DFT results

With r²SCAN+rVV10, we obtain for ZnIn2Te2Se2 (P1) a bulk modulus of 35 GPa.

With r²SCAN+rVV10, we obtain for C4H8ClN3O (P21/c) a nearest neighbours (H–N) of 1.02 Å, a nearest neighbours (C–H) of 1.09 Å, a nearest neighbours (C–O) of 1.21 Å, a nearest neighbours (C–N) of 1.31 Å and a nearest neighbours (H–Cl) of 2.14 Å.